We ran r²SCAN on HSE06 geometries on a Mn–Sc defect pair (Mn_Ga–Sc_Ga) in GaN (charge -1, spin 5/2, about Cs symmetry, nucleus: Ga with 4 N at 1.91 to 1.96 Å, 3.21 Å from the atom with the most spin, mean of 4 alike) and found that its nuclear quadrupole coupling constant (NQCC) of gallium-69 is -10.7 MHz and its Voronoi spin population of the atom is 0.010 electrons. We ran DD-PBE0 on HSE06 geometries on an In–Mg defect pair (In_Ga–Mg_Ga) in beta-Ga2O3 (charge +1, spin 1, on the Ga site with 6 O at a mean 2.00 Å and the Ga site with 6 O at a mean 2.00 Å, about C1 symmetry, nucleus: Ga with 6 O at 1.93 to 2.10 Å, 4.93 Å from the atom with the most spin) and found that its nuclear quadrupole coupling constant (NQCC) of gallium-69 is 20.2 MHz and its Voronoi spin population of the atom is -0.006 electrons.